Computed values

Calculations on the monoclinic ZnSiO3 (100)/orthorhombic Ge2ON2 (010) heterojunction with r2SCAN+rVV10 with HSE06 band edges yield a hole barrier from the film into the substrate of -0.236 eV and an electron barrier from the substrate into the film of 0.856 eV. With r2SCAN+rVV10 with HSE06 band edges, we obtain for the cubic AlAs (110)/orthorhombic TaVO5 (100) heterojunction a hole barrier from the film into the substrate of 3.10 eV and an electron barrier from the substrate into the film of 1.58 eV. Calculations on the orthorhombic Sb2S3 (100)/cubic BaF2 (110) heterojunction, lattice match 2 with r2SCAN+rVV10 with HSE06 band edges yield a hole barrier from the film into the substrate of 3.62 eV and an electron barrier from the substrate into the film of -3.43 eV. With r2SCAN+rVV10 with HSE06 band edges, we obtain for the cubic Lu2O3 (110)/cubic Dy2O3 (110) heterojunction (remark: 4f levels left out) a hole barrier from the film into the substrate of 0.0747 eV and an electron barrier from the substrate into the film of 0.299 eV. With r2SCAN+rVV10 with HSE06 band edges, we obtain for Fm-3m SnF3(111) on P21/c Ba2TiO4(010) a hole barrier from the film into the substrate of -0.545 eV and an electron barrier from the substrate into the film of -2.34 eV. Calculations on C2/c LaNbO4(010) on P-43m Cu3NbS4(110) with r2SCAN+rVV10 with HSE06 band edges yield a hole barrier from the film into the substrate of -2.82 eV and an electron barrier from the substrate into the film of -0.135 eV. Calculations on the hexagonal LiO (11-20)/fluorite CaF2 (110) heterojunction with r2SCAN+rVV10 with HSE06 band edges yield a hole barrier from the film into the substrate of 2.86 eV and an electron barrier from the substrate into the film of -2.28 eV. With r2SCAN+rVV10 with HSE06 band edges, we obtain for the cubic ZnS (110)/tetragonal SnO2 (110) heterojunction, lattice match 2 a hole barrier from the film into the substrate of 1.36 eV and an electron barrier from the substrate into the film of 1.91 eV. With r2SCAN+rVV10 with HSE06 band edges, we obtain for the h-YInO3 (10-10)/cubic ScPtSb (100) heterojunction a hole barrier from the film into the substrate of -3.35 eV and an electron barrier from the substrate into the film of -0.551 eV. Calculations on the orthorhombic BaTiO3 (100)/cubic AlAs (100) heterojunction, lattice match 2 with r2SCAN+rVV10 with HSE06 band edges yield a hole barrier from the film into the substrate of -2.42 eV and an electron barrier from the substrate into the film of -0.888 eV. Calculations on the cubic MgS (100)/4H SiC (11-20) heterojunction with r2SCAN+rVV10 with HSE06 band edges yield a hole barrier from the film into the substrate of -1.50 eV and an electron barrier from the substrate into the film of -0.810 eV. With r2SCAN+rVV10 with HSE06 band edges, we obtain for the rhombohedral Ca2AsI (0001)/rhombohedral Sb2Te3 (0001) heterojunction a hole barrier from the film into the substrate of -0.375 eV and an electron barrier from the substrate into the film of 1.52 eV. Calculations on the half-Heusler LiZnP (110)/orthorhombic Ca3AsN (100) heterojunction with r2SCAN+rVV10 with HSE06 band edges yield a hole barrier from the film into the substrate of -0.289 eV and an electron barrier from the substrate into the film of -0.0681 eV. With r2SCAN+rVV10 with HSE06 band edges, we obtain for the hexagonal CdSe (11-20)/orthorhombic Ca2SiO4 (100) heterojunction a hole barrier from the film into the substrate of 1.80 eV and an electron barrier from the substrate into the film of -2.67 eV. Calculations on P-3m1 BaMg2P2(0001) on Ibam SiSe2(100), fit 2 with r2SCAN+rVV10 with HSE06 band edges yield a hole barrier from the film into the substrate of 2.07 eV and an electron barrier from the substrate into the film of 1.17 eV. Calculations on F-43m InSb(100) on Pa-3 MgSe2(100) with r2SCAN+rVV10 with HSE06 band edges yield a hole barrier from the film into the substrate of 1.28 eV and an electron barrier from the substrate into the film of -1.29 eV. With r2SCAN+rVV10 with HSE06 band edges, we obtain for the antifluorite K2Te (111)/cubic Tl2PtCl6 (111) heterojunction a hole barrier from the film into the substrate of 1.74 eV and an electron barrier from the substrate into the film of 1.97 eV. Calculations on the orthorhombic CoAsS (100)/hexagonal WSe2 (0001) heterojunction, lattice match 2 with r2SCAN+rVV10 with HSE06 band edges yield a hole barrier from the film into the substrate of -0.770 eV and an electron barrier from the substrate into the film of -0.402 eV. With r2SCAN+rVV10 with HSE06 band edges, we obtain for the perovskite YScO3 (110)/antifluorite Li2O (111) heterojunction a hole barrier from the film into the substrate of -0.858 eV and an electron barrier from the substrate into the film of -1.22 eV. With r2SCAN+rVV10 with HSE06 band edges, we obtain for the hexagonal MnTe (10-10)/α-BaCu2S2 (100) heterojunction, lattice match 2 a hole barrier from the film into the substrate of 0.162 eV and an electron barrier from the substrate into the film of -0.804 eV. With r2SCAN+rVV10 with HSE06 band edges, we obtain for the zinc-blende AlSb (110)/tetragonal AgAlSe2 (101) heterojunction a hole barrier from the film into the substrate of 0.829 eV and an electron barrier from the substrate into the film of 0.0710 eV. Calculations on the rock-salt NaH (100)/trigonal BaMg2Bi2 (0001) heterojunction, lattice match 2 with r2SCAN+rVV10 with HSE06 band edges yield a hole barrier from the film into the substrate of -2.80 eV and an electron barrier from the substrate into the film of 1.52 eV. Calculations on the tetragonal ZrO2 (001)/tetragonal Ba3TiS5 (001) heterojunction with r2SCAN+rVV10 with HSE06 band edges yield a hole barrier from the film into the substrate of -3.20 eV and an electron barrier from the substrate into the film of 0.292 eV. Calculations on the hexagonal MoTe2 (0001)/scheelite-type ZrGeO4 (112) heterojunction with r2SCAN+rVV10 with HSE06 band edges yield a hole barrier from the film into the substrate of 3.68 eV and an electron barrier from the substrate into the film of -0.929 eV. With r2SCAN+rVV10 with HSE06 band edges, we obtain for the tetragonal CuInSe2 (110)/chalcopyrite MgGeAs2 (110) heterojunction a hole barrier from the film into the substrate of -0.0450 eV and an electron barrier from the substrate into the film of -0.817 eV. With r2SCAN+rVV10 with HSE06 band edges, we obtain for the perovskite NdScO3 (100)/tetragonal AlGaAs2 (112) [zincblende (110)] heterojunction (remark: 4f levels left out) a hole barrier from the film into the substrate of -2.96 eV and an electron barrier from the substrate into the film of 1.41 eV. With r2SCAN+rVV10 with HSE06 band edges, we obtain for Cmcm CaPtO3(010) on P63/mmc WS2(0001) a hole barrier from the film into the substrate of 0.130 eV and an electron barrier from the substrate into the film of 1.73 eV. Calculations on the rhombohedral KYS2 (10-14)/orthorhombic Ag2SeO4 (011) heterojunction with r2SCAN+rVV10 with HSE06 band edges yield a hole barrier from the film into the substrate of 0.731 eV and an electron barrier from the substrate into the film of 1.95 eV. Calculations on Fm-3m PbF2(110) on I-42d AgGaS2(101) with r2SCAN+rVV10 with HSE06 band edges yield a hole barrier from the film into the substrate of -2.32 eV and an electron barrier from the substrate into the film of 0.842 eV. With r2SCAN+rVV10 with HSE06 band edges, we obtain for the hexagonal MoS2 (0001)/tetragonal Sr3Ti2O7 (001) heterojunction, lattice match 2 a hole barrier from the film into the substrate of -0.223 eV and an electron barrier from the substrate into the film of -2.23 eV. With r2SCAN+rVV10 with HSE06 band edges, we obtain for R-3m Sr3V2O8(01-15) on C2/m Ca3V2O8(11-2) a hole barrier from the film into the substrate of -0.264 eV and an electron barrier from the substrate into the film of -0.0338 eV. With r2SCAN+rVV10 with HSE06 band edges, we obtain for the rhombohedral RbTbS2 (10-14)/antifluorite Mg2Si (111) heterojunction (remark: 4f levels left out) a hole barrier from the film into the substrate of -2.47 eV and an electron barrier from the substrate into the film of 0.113 eV.